Simulation summary

We ran rev-vdW-DF2 on V_Cu[0] in Cu2ScN2I (space group P-6m2) (24-atom supercell, elemental reference states) and found that its formation enthalpy is 0.9 eV.
When the (110) surface plane of zinc tin antimonide (ZnSnSb2) (space group I-42d) (slab thickness = 6.6 Å) is calculated with SCAN, the workfunction is 4.8 eV.